- WVN (No. 157): DFT-PBEsol lowest q = 0 optical phonon frequency ν_opt (minus sign if imaginary) 126.7 cm-1, ab-plane electron-phonon resistivity at 300 K 52.03 micro-ohm cm, c-axis electron-phonon resistivity at 300 K 38.69 micro-ohm cm, electron-phonon mass enhancement parameter λ 0.743, mean free path of electrons at 300 K 2.405 nm
- Hf2SSe3 (No. 2), lattice fixed to that of Ti2SSe3: rVV10 lowest q = 0 optical phonon frequency ν_opt (minus sign if imaginary) 56.59 cm-1
- MoSi2 (No. 63): DFT-HSE06 lowest q = 0 optical phonon frequency ν_opt (minus sign if imaginary) 156.0 cm-1
- PtSnHfSe6 (No. 8): r2SCAN+D3(BJ) lowest q = 0 optical phonon frequency ν_opt (minus sign if imaginary) 39.63 cm-1
- WZrSe4 (No. 10), lattice fixed to that of ZrTiSe4: rVV10 lowest q = 0 optical phonon frequency ν_opt (minus sign if imaginary) 40.96 cm-1
- Pd2LaCaAs2 (No. 164), +2.4% strain applied along the [11-20] axis: DFT-PBEsol lowest q = 0 optical phonon frequency ν_opt (minus sign if imaginary) 58.49 cm-1
- In3Ru (No. 136): DFT-PBEsol lowest q = 0 optical phonon frequency ν_opt (minus sign if imaginary) 47.72 cm-1
- Li4Cs2Br5Cl (No. 121), under an applied pressure of 1 GPa: DFT-PBEsol lowest q = 0 optical phonon frequency ν_opt (minus sign if imaginary) 52.45 cm-1
- YIn2ScO6 (P1), on the lattice of La2YScO6: DFT-PBEsol lowest q = 0 optical phonon frequency ν_opt (minus sign if imaginary) 52.25 cm-1, relative permittivity ε_r (electronic contribution, averaged over directions) 5.035, long-wavelength index of refraction (isotropic average) 2.244
- Mg2BN2Cl (No. 15), lattice fixed to that of Mg2BN2Br: B3LYP lowest q = 0 optical phonon frequency ν_opt (minus sign if imaginary) 71.86 cm-1
- SrAs3 (No. 12), lattice fixed to that of BaAs3: DFT-PBEsol lowest q = 0 optical phonon frequency ν_opt (minus sign if imaginary) 44.42 cm-1
- Ti2MoZr6N3 (C2/m), -2% uniaxial strain along [010]: DFT-r2SCAN lowest q = 0 optical phonon frequency ν_opt (minus sign if imaginary) 81.81 cm-1